DFT results

baddeleyite-type hafnium oxide, hafnium interstitial, net spin 1 μB at charge +1 and 0 μB at charge 0, in a metastable form at charge 0 by HISS (remark: such values missed their lab check) → Franck–Condon energy E_FC in final charge state +1, from the ground-state geometry of initial charge state 0 0.83 eV, Huang–Rhys S of the final charge state +1 after a vertical transition at the geometry of charge state 0 24, energy of the effective phonon mode at charge +1, 1D configuration coordinate for the +1/0 transition 26 meV, Franck–Condon energy E_FC in final charge state 0, from the ground-state geometry of initial charge state +1 0.69 eV, Huang–Rhys S of the final charge state 0 after a vertical transition at the geometry of charge state +1 20, energy of the effective phonon mode at charge 0, 1D configuration coordinate for the +1/0 transition 24 meV